ThTaN3 in Pm-3m by r2SCAN, of the electrons alone, at long wavelengths => optical index n 4.070, linear birefringence 0.000
NdAgTi2O6 in No. 63 by r2SCAN, of the electrons alone, at long wavelengths => optical index n 2.574, linear birefringence 0.082
TlCuTe in No. 62 by r2SCAN, of the electrons alone, at long wavelengths => optical index n 3.629, linear birefringence 0.312
NaTlBi2Se4 in No. 166 by r2SCAN, of the electrons alone => optical index n 3.416, linear birefringence 0.685
tetragonal scheelite BVO in No. 88 by r2SCAN, of the electrons alone, at long wavelengths => optical index n 2.543, linear birefringence 0.202 [experiment: BiVO4 (phase not stated): refractive index = 2.45 (single crystal, at 670 nm, mean refractive index)]
barium thiocyanate in No. 58 by PBEsol, of the electrons alone, at long wavelengths => optical index n 1.820, linear birefringence 0.556
ThGeSiN4 in I-4 by r2SCAN, of the electrons alone, at long wavelengths => optical index n 2.394, linear birefringence 0.074
lithium pertechnetate in No. 63 by r2SCAN, of the electrons alone => optical index n 1.755, linear birefringence 0.020
arsenic(III) fluoride in No. 33 by r2SCAN, of the electrons alone, at long wavelengths => optical index n 1.465, linear birefringence 0.018
FeSbSe in No. 14 by r2SCAN, of the electrons alone, at long wavelengths => optical index n 4.866, linear birefringence 0.125
NaBaRhH6 in No. 216 by r2SCAN, of the electrons alone, at long wavelengths => optical index n 1.884, linear birefringence 0.000
barium azide in No. 12 by r2SCAN, of the electrons alone, at long wavelengths => optical index n 1.664, linear birefringence 0.473